According to r²SCAN, a phosphorus dopant on a boron site (PB) (6-fold site) in hexagonal Nb7Ru6B8 [P6/m, no. 175] (1 in every 16 substituted) has a substitutional energy of -0.05 eV. According to DFT-LDA, neutral arsenic on the gallium site (AsGa) (site 2 of 3) in triclinic In4Ga3As7 [P1, no. 1] (28-atom host supercell) has a calculated energy gap between occupied and unoccupied states of 0.000 eV.